Q: What does MACE-MPA-0 (machine-learned potential) give for tetragonal CoMgB [P4/nmm]?
A: The C$_{44}$ is 63.48 GPa, the isotropic Poisson ratio (VRH) is 0.194, the longitudinal sound speed in the polycrystalline material is 6.233 km/s, the shear sound speed (polycrystalline) is 3.841 km/s and the Debye temperature (elastic) is 558.9 K.

Q: What does DFT-PBEsol give for the (100) surface of AuAgIn [I4mm] (10.7 Å film)?
A: The E$_{vac}$ − E$_F$ is 4.46 eV.

Task: estimate the DFT-HSE06 result for the (110) surface of La2ScAg [P4mm] (20.1 Å film).
Answer: theoretical energy band gap 0.00 eV

Q: What does DFT-HSE06 give for HfSe3 [P21/m]?
A: The density of electronic states g(E) within roughly 0.4 eV on either side of the Fermi level is 0.019 states/eV per atom.

Task: estimate the DFT-r2SCAN result for the (100) surface plane of tetragonal CaBa [P4/nmm] (film thickness 11.7 Å).
Answer: E$_{surf}$ 0.42 J m-2

Task: estimate the DFT-HSE06 result for the (010) surface plane of monoclinic HfTlS$_2$F [P2$_1$/m] (film thickness 7.3 Å).
Answer: E$_{surf}$ 0.39 J m-2

Task: estimate the MGGAC result for a (010) film of AgOF (about 10 Å thick (on the ordered crystal's own axes), with Au for the outermost Ag).
Answer: IP 6.18 eV

Task: estimate the DFT-HSE06 result for the (100) surface plane of orthorhombic Zn$_4$Sr$_2$Ba [Immm] (film thickness 8.8 Å).
Answer: density of electronic states g(E) within roughly 0.2 eV on either side of the Fermi level 0.720 states/eV per atom

Q: What does DFT-HSE06 give for O-site F (F$_{O}$) (next to 2 Pt) in orthorhombic PtCa$_2$O$_4$ [Pbam] (1/16 substitution) (remark: doubtful: the result may have an error that comes from the set-up or the analysis)?
A: The mean dopant–neighbour distance over the 2 closest atoms is 2.218 Å.

Q: What does DFT-PBEsol give for Sc8TeSe7 [C2/m]?
A: The V/N is 20.4 Å3/atom.

Q: What does PET-OMat-S (machine-learned potential) give for tetragonal ZnPd$_3$Sr$_2$Si$_4$ [P-4m2]?
A: The K$_0$ is 87 GPa.

Q: What does DFT-PBEsol give for Cs3RbHg4 [P1]?
A: The density of electronic states g(E) within roughly 0.4 eV on either side of the Fermi level is 0.666 states/eV per atom and the mixing enthalpy with respect to P-1 CsHg and P-1 RbHg is 1.331 meV per atom.

Task: estimate the DFT-HSE06 result for orthorhombic CeSr$_2$O$_4$ [Pbam].
Answer: theoretical width of the largest electronic gap close to E$_F$ 4.243 eV and theoretical gap between the highest occupied and lowest unoccupied levels 4.243 eV

Q: What does PET-OMat-S (machine-learned potential) give for Te-site Sb (Sb$_{Te}$) (site 5 of 5) in trigonal Zn$_8$Se$_3$Te$_5$ [P3m1] (1/15 substitution)?
A: The substitutional energy is 1.40 eV.

Q: What does PET-OMat-S (machine-learned potential) give for monoclinic PtLaGeSi [P2$_1$/m]?
A: The Voigt–Reuss–Hill shear modulus is 50.57 GPa, the VRH-averaged elastic modulus E is 130.2 GPa, the isotropic Poisson ratio (VRH) is 0.287, the longitudinal sound speed in the polycrystalline material is 4.389 km/s, the shear sound speed (polycrystalline) is 2.399 km/s and the Debye temperature (elastic) is 290.8 K.

Task: estimate the PET-OMat-S (machine-learned potential) result for hexagonal AlFe$_3$Nb$_2$ [P6$_3$/mmc].
Answer: Voigt–Reuss–Hill shear modulus 88.68 GPa, VRH-averaged elastic modulus E 228.8 GPa, C$_{11}$ 338.8 GPa, C$_{12}$ 124.7 GPa, C$_{13}$ 101.5 GPa and C$_{33}$ 303.6 GPa